Sc4C2PS (space group P-6m2, no. 187) | r²SCAN | plasma energy 3.55 eV | root-mean-square Fermi velocity 7.44 ×10⁵ m/s | resistivity–mean free path product (ρλ) 29.7 ×10⁻¹⁶ Ω m² | lowest plasma frequency ωp 0.37 eV | largest principal value of ωp 4.34 eV | ρλ along the most favorable axis 20.0 ×10⁻¹⁶ Ω m²